Calculated properties

formula & space group & functional & remark & formation energy per atom [eV per atom] & experimental value \\
\hline
tetragonal Al₆As₅Sb & No. 115 & DFT (LDA) & - & -0.43 & - \\
La2N & P-3m1 & r²SCAN+rVV10 & - & -1.07 & - \\
rhombohedral Br₆SrTh & No. 148 & revTPSS & doubtful: it includes the strain energy of another functional's geometry & -1.99 & - \\
hexagonal IrKTe₂ & No. 194 & DFT (r2SCAN) & doubtful: two programs disagree under PBEsol & -0.62 & - \\
TiNiCu & I4mm & MACE-MPA-0 (machine-learned potential) & - & -0.31 & - \\
orthorhombic ordered Sn₀.₁Ge₀.₃Si₀.₆ & No. 44 & r²SCAN+rVV10 & doubtful: it includes the strain energy of another functional's geometry & 0.05 & - \\
rhombohedral Al₃As₄Ga₂Sb & No. 160 & DFT (r2SCAN) & - & -0.46 & - \\
rhombohedral Au₃In₂Sb₅ & No. 160 & DFT-PBEsol & - & 0.12 & - \\
InZrF5 & Imm2 & r²SCAN+SOC & - & -3.33 & - \\
rhombohedral Bi₂Hf₃ & No. 166 & PET-OMat-S (machine-learned potential) & - & -0.09 & - \\
rhombohedral Ga₇P₄Sb₃ & No. 160 & r²SCAN+D3(BJ)-ATM+SOC & doubtful: it includes the strain energy of another functional's geometry & -0.30 & - \\
tetragonal Au₃Mn₂ & No. 139 & DFT-PBEsol & not the ground state & 0.00 & - \\
tetragonal LiTi₂ & No. 139 & rVV10 & - & 0.15 & - \\
LiBO2 & I-42d & RPA@r²SCAN & - & -2.61 & LiBO2 (P21/c): formation enthalpy -1032.2 kJ/mol (298.15 K) \\
orthorhombic CuInSTe & No. 24 & DFT-PBEsol & - & -0.33 & - \\
orthorhombic Al₄CuNiPt₂ & No. 65 & DFT-PBEsol & - & -0.70 & - \\
hexagonal Ru₃Ta & No. 194 & MACE-MPA-0 (machine-learned potential) & - & -0.20 & - \\
monoclinic CsNO₂ & No. 8 & WC & doubtful: it includes the strain energy of another functional's geometry & -0.97 & CsNO2 (Pm-3m): formation enthalpy -85 kcal/mol (298 K) \\
tetragonal KTe₂Tl & No. 140 & PET-OMAD-S+D3(BJ) (machine-learned potential) & - & -0.50 & - \\
cubic Au₂HfMg & No. 225 & hybrid DFT (HSE06) & - & -0.57 & - \\
tetragonal BaRh₂Sb₂ & No. 139 & rVV10 & - & -0.62 & - \\
Mg3ZnAl3Ge2 & P-62m & hybrid DFT (HSE06) & doubtful: it includes the strain energy of another functional's geometry & -0.11 & - \\
monoclinic Cu₁₀InSn & No. 12 & vdW-DF3-opt2 & - & 0.03 & - \\
rhombohedral ordered ScSe₀.₅S₀.₅ & No. 160 & hybrid DFT (HSE06) & - & -1.94 & - \\
orthorhombic Cr₂FePd₂ & No. 63 & RPA@PBEsol & doubtful: it includes the strain energy of another functional's geometry & 0.06 & - \\
rhombohedral AgBa₂Br₆Na & No. 146 & DFT (r2SCAN) & - & -2.03 & - \\
trigonal CHfN₃Zr₃ & No. 156 & hybrid DFT (HSE06) & doubtful: it includes the strain energy of another functional's geometry & -1.55 & - \\
orthorhombic NiPY₂ & No. 38 & SevenNet-0 (machine-learned potential) & - & -0.98 & - \\
CuCdAlS3 & Cm & DFT (r2SCAN) & - & -0.89 & - \\
L12 Rh₃Ta & - & DFT (r2SCAN) & - & -0.65 & - \\
tetragonal Pd₃Ti₄W & No. 123 & hybrid DFT (HSE06) & - & -0.44 & - \\
rhombohedral Ag₂Br₂KLi₂N & No. 166 & PET-OMat-S (machine-learned potential) & - & -0.52 & - \\